At the HSE06 level, Ca1 O6 Pb1 Sr1 Ti1 (No. 82) ((001)-plane biaxial strain: -2.25%) shows a theoretical E_g of 3.20 eV.